{"compound": "hexagonal InBiO2(10-10) surface", "space_group": "#194", "system": "11.6 Å film", "method": "HISS", "computed band-gap energy [eV]": 0.0}
{"compound": "Ti2MoFe", "space_group": "P4/mmm", "system": "(110) surface, 4.3 Å film", "method": "r²SCAN", "computed band-gap energy [eV]": 0.0}
{"compound": "hexagonal Ca3Mg4(0001) surface", "space_group": "#176", "system": "10.9 Å film", "method": "r²SCAN", "computed band-gap energy [eV]": 0.0}
{"compound": "Ni3Fe3Cu2", "space_group": "Cmmm", "method": "HSE06", "computed band-gap energy [eV]": 0.0}
{"compound": "Rb2AuCuTe2", "system": "(100)-oriented film, about 8 Å thick (on the ordered crystal's own axes)", "method": "HISS", "computed band-gap energy [eV]": 2.4}
{"compound": "tetragonal Cs2GeCl4Br2(100) surface", "space_group": "#139", "system": "11.1 Å film", "method": "SCAN+rVV10", "computed band-gap energy [eV]": 2.2}
{"compound": "hexagonal NaSe (sodium diselenide)", "space_group": "#194", "system": "(11-20) face, 4.7 Å film", "method": "HISS", "computed band-gap energy [eV]": 2.5}
{"compound": "hexagonal Y2Co3Ge", "space_group": "#194", "method": "HSE06", "computed band-gap energy [eV]": 0.0}
{"compound": "tetragonal CdAs2 (cadmium diarsenide)", "space_group": "#92", "system": "(001) face, 10.3 Å film", "method": "HISS", "computed band-gap energy [eV]": 1.9, "measured": "bulk CdAs2 (tetragonal, I4122): band gap = 1.0 eV"}
{"compound": "Zr2TiSe6", "space_group": "P-31m", "system": "sheet, 2 layers", "method": "rev-vdW-DF2", "remark": "doubtful: the gap is so narrow that the bands may be crossed or inverted", "computed band-gap energy [eV]": 0.1}
{"compound": "monoclinic HgZn3S3Te", "space_group": "#8", "method": "vdW-DF2", "computed band-gap energy [eV]": 0.0}
{"compound": "triclinic AuCuSn3(110) surface", "space_group": "#2", "system": "7.6 Å film", "method": "HSE06", "computed band-gap energy [eV]": 0.0}